Calculated properties

## single gas-phase pair of neutral Ti and Pd atoms, lowest electronic state found, relative to the separate atoms
scalar-relativistic LDA results
remark: not checked against measurements
E_int at R = 1.2 Å: 38.74 eV
E_int at R = 1.3 Å: 21.75 eV
E_int at R = 1.4 Å: 11.11 eV
E_int at R = 1.5 Å: 4.613 eV
E_int at R = 1.6 Å: 0.708 eV
E_int at R = 1.8 Å: -2.918 eV

## Rb dissolved interstitially in low-k organosilicate glass (SiCOH) with two CH3 groups for every three Si, charge +1, Fermi level at mid-gap, mean over cells' lowest sites
DFT-r2SCAN results
remark: not checked against measurements; the glass is a bond-switching model
E_sol (ref. bulk Rb): -2.07 eV
solution energy (atomic Rb reference): -2.81 eV

## CH2OH adsorbed on Mo/Si-terminated tetragonal MoSi2(110)
r²SCAN+rVV10//rev-vdW-DF2 results
remark: the same calculation in rev-vdW-DF2 missed its lab check
formation energy w.r.t. CH4(g) + H2O(g) + H2(g): 1.14 eV

## clean (100)-oriented TiN surface, 2,2,6,6-tetramethyl-3,5-heptanedione (enol) adsorbed, 1.78 nm² cell
r²SCAN+rVV10 results
remark: not checked against measurements
non-dissociative adsorption energy (negative if bound): -2.37 eV

## rutile titanium(IV) oxide (P42/mnm), Ca_Ti
DFT-HSE06 results
nearest-neighbour Ca–O distance, charge state 0: 2.12 Å
distance of the Ca atom from the lattice site, charge 0: 0.41 Å
nearest-neighbour Ca–O distance, charge state -2: 2.18 Å
distance of the Ca atom from the lattice site, charge -2: 0.01 Å

## bare GaN(10-10), etch step *NH2 + *NH → *N + NH3(g) (NH3 forming from NH2 and a neighbouring NH; once the site has reacted with 3 HCl), 0.99 nm² cell
HSE06-D3(BJ)//r²SCAN+rVV10 results
remark: not checked against measurements; the initial surface may have a lower form
ΔE_rxn (to separated products): 4.23 eV
reaction energy (to the adsorbed products, before desorption): 2.71 eV

## amorphous GaZnO_x (Ga/Zn = 1/5), O atom (bonded to 3 Zn; 3.91 Å from the defect) at interstitial H (charge -1; as a hydroxyl; nearest metals Zn at 2.4 Å, Zn at 2.4 Å, Zn at 2.4 Å, Ga at 2.9 Å and Zn at 2.9 Å)
DFT-r2SCAN results
remark: such values missed their lab check; a learned potential made the glass; metals trap two of the electrons, and in HSE06 such forms are almost never as stable as charge +1
¹⁷O quadrupole coupling constant (C_Q): 5.85 MHz
electric-field-gradient (EFG) asymmetry η: 0.06

## appearance of Br⁺ from gaseous BOBr under electron impact (co-products: BO + 2 e⁻)
CCSD(T)//ωB97X-D3(BJ) results
remark: not checked against measurements
0 K thermochemical threshold energy: 15.98 eV

## wurtzite ZnO with 4.17% Ca on the cation sublattice, stress-free, one quasi-random Zn46Ca2O48 cell, uniform polarization reversal through the layered hexagonal structure
HSE06 on r²SCAN+rVV10 geometries results
calculated energy gap (at the transition state): 2.79 eV

## zinc-blende CdS (F-43m), Sn on S's site
DFT-HSE06 results
remark: a further charge may be stable
highest stable charge state: 4 e
lower end of the stable charge-state range: -1 e

## Ni(CH2CHCH2)Cp adsorbed on Al/Ni-terminated NiAl(110) precovered with 12.8 Al per nm², 0.94 nm² cell
RPBE//rev-vdW-DF2 results
remark: the same calculation in rev-vdW-DF2 missed its lab check on clean surfaces; it binds differently on the clean surface
change in E_ads with respect to the pristine surface (positive = less strongly bound): -0.15 eV

## bilayer WS2 (0° twist, sliding from AbA BcB to AbA CaC), at -1% biaxial strain, sites lettered from the bottom, anions in capitals
optB86b-vdW results
remark: not checked against measurements; sensitive to the choice of valence shells
interlayer adhesion energy: 24.96 meV Å⁻²
E_barrier for interlayer sliding: 13.95 meV per unit cell
area-normalized sliding barrier: 1.637 meV Å⁻²
maximum interlayer shear stress: 458 MPa